Simulation summary

At the r2SCAN meta-GGA level, scheelite-type YVO$_4$ (space group I4$_1$/a) (at a temperature of 300 K) shows a 50% quantile of the κ$_L$-weighted phonon frequency distribution of 87 cm^-1 and a 90% quantile of the κ$_L$-weighted phonon frequency distribution of 235 cm^-1.